First-principles data

AcBiPo (I4/mmm); r²SCAN+rVV10; net magnetization 0.00 μB per atom
Ni3Rb2S4 (Fmmm); DFT (r2SCAN); ΔH_f -0.88 eV per atom
CuKMn2P2 (P4/nmm); DFT (r2SCAN); mass density 4.10 g/cm³; formation energy with respect to competing phases -19 meV per atom; atomization energy per atom 3.51 eV per atom
NiZrCl6 (R-3); r²SCAN+U; highest magnetic moment on any atom 1.70 Bohr magnetons; magnetic polarization J 0.00 T; FM stabilisation energy against the most favourable competing order -2.7 meV per magnetic atom
Sr2RuH5 (P4/mmm); DFT (r2SCAN); mass density 4.33 g/cm³; formation energy with respect to competing phases 97 meV per atom; atomization energy per atom 3.26 eV per atom; N(E_F) 0.20 per eV per atom
F4MgNa2 (Pbam), gap: HSE06, wavelength: 589, thickness: 500; r²SCAN with independent particles and HSE06's gap, where absorption reaches 1 per μm; photon energy at which the absorption coefficient reaches 1 μm⁻¹ 8.93 eV
LaNaS2 (P63/mmc); hybrid DFT (HSE06); calculated direct band gap 3.37 eV
Cl8Ga2Mn (C2/m); r²SCAN+U+rVV10; ΔH_f -1.39 eV per atom